r2SCAN gives a neutral Zr-on-Mg antisite in MgZrRhNi in F-43m (32-atom cell) an average outward displacement of the defect's nearest neighbors of -0.042 angstrom and a largest displacement magnitude among host-lattice atoms of 0.065 angstrom. PET-OMat-S (machine-learned potential) gives the (1 1 1) Al2Hf6N surface in Fm-3m, cubic (15.0 Å thick layer) a surface energy of 1.6 J/m^2. r2SCAN+rVV10 predicts that palladium-site silver (next to 4 Cu, 4 In and 3 Ni) in In2CuNiPd in P3m1, trigonal (Ag doping level: 25%) has a DOS near E_F (about ±0.4 eV) of 0.447 states/eV per atom. mTASK gives the (0 1 0) ordered PbS0.4Se0.2Te0.4 surface in Imm2, orthorhombic (12.4 Å thick layer) an IP of 4.4 eV. r2SCAN+D3(BJ) gives neutral antisite gallium on the selenium sublattice (site 2 of 4) in ordered GaTe0.125Se0.5S0.375 in P3m1, trigonal (48 atoms/cell) a highest spin moment of any atom of 0.123 μ_B. r2SCAN predicts that AuTaS3 in Cmcm has a computed energy band gap of 0.0 eV. r2SCAN gives the (100) surface of HfNb2VC4 in I4/mmm (4.4 Å film) a mean nearest-neighbour distance of 2.097 angstrom, a slab thickness d between the centres of the outermost atoms of 2.451 angstrom and a minimum interatomic distance of 1.966 angstrom. M11 predicts that FeScRbCl6 in P312, trigonal (remark: doubtful) has a computed largest energy gap near the Fermi level of 10.36 eV. HSE06 predicts that the (0 0 1) Ga2InPd8 surface in Immm, orthorhombic (12.1 Å thick layer) (remark: doubtful: it includes the strain energy of another functional's geometry) has a surface energy of 1.4 J/m^2. HSE06 gives Ca3SeTe2 in P-3m1, trigonal an electron effective mass of 0.35 m_0. PET-OMat-S+D3(BJ) (machine-learned potential) predicts that neutral antisite iodine on the mercury sublattice in HgKC2N2I in Cmcm, orthorhombic (28-atom cell, chemical potentials of the pure elements) has an E_f of 1.4 eV. MACE-MPA-0 (machine-learned potential) predicts that ordered InAs0.2P0.6Sb0.2 in P1, triclinic has a ΔH_f of -0.2 eV atom⁻¹. PBEsol predicts that the neutral zinc self-interstitial in Zn5Be2S4Se3 in R3m, rhombohedral (56-atom cell, chemical potentials of the pure elements) has an E_f of 3.5 eV. r2SCAN gives Zr substituting for Cu in ilmenite-type CuVO3 in R-3 (1 in 8) a total spin magnetic moment of the cell of 3 μ_B and a highest spin moment of any atom of 0.766 μ_B. r2SCAN predicts that Sn3HfSSe7 in P3m1, trigonal has a computed largest energy gap near the Fermi level of 0.790 eV and a computed HOMO-LUMO gap of 0.790 eV. PBEsol predicts that In4PAs3 in R-3m has a volume per atom of 22 Å³ per atom. PBEsol predicts that tellurium-site bismuth (site 2 of 3) in GaBa2Te4 in P21/m, monoclinic (1 out of 16) (remark: doubtful: the k-mesh, or the interpolation on it, may be too coarse) has a substitution energy of 2.0 eV. HSE06 predicts that Al3Co in P42/mnm, tetragonal has a computed energy band gap of 0.0 eV. rev-vdW-DF2 predicts that tantalum-site gallium (6-fold site) in epsilon-TaN in P-62m, hexagonal (1 out of 18) has a DOS near E_F (about ±0.4 eV) of 0.138 states/eV per atom. r2SCAN gives the neutral germanium vacancy (site 3 of 5) in ordered Sn0.25Ge0.625Si0.125 in Pmm2, orthorhombic (32 atoms/cell) an average outward displacement of the defect's nearest neighbors of -0.264 angstrom and a largest displacement magnitude among host-lattice atoms of 0.369 angstrom. vdW-DF-cx gives a neutral N interstitial in RuGa2Al6 in P31m (27-atom cell, from the pure elements) (remark: doubtful: it includes the strain energy of another functional's geometry) an E_f of -0.7 eV. r2SCAN+D3(BJ) predicts that a sheet of As2SSe2 in R-3m (2 layers) has an IP of 5.3 eV. PBEsol gives Sn3In2Mg3 in P-1, triclinic an a-axis length of 4.258 angstrom, a b-axis length of 4.591 angstrom and a cell length c of 10.20 angstrom. r2SCAN predicts that tin-site germanium in SnZnAgZr in Pmmm, orthorhombic (1 out of 8) has an a-axis length of 4.090 angstrom, a b-axis length of 4.194 angstrom, a cell length c of 4.402 angstrom, a mean dopant–neighbour distance over the 12 closest atoms of 2.957 angstrom and an atomic volume change ΔΩ/Ω_0 of -1.046 %.